* NbTa$_7$N$_4$ (space group P3m1), neutral vacancy on the Ta sublattice (VTa) (site 1 of 7), cell size N$_{atoms}$ = 48: r2SCAN mean outward shift of the defect site's first shell of neighbours 0.030 Å, largest shift of a host atom 0.069 Å
* In6P4AsSb (space group C2), neutral P vacancy (site 3 of 4), 36-atom cell, from the pure elements: MACE-MPA-0 (machine-learned potential) formation energy 1.8 eV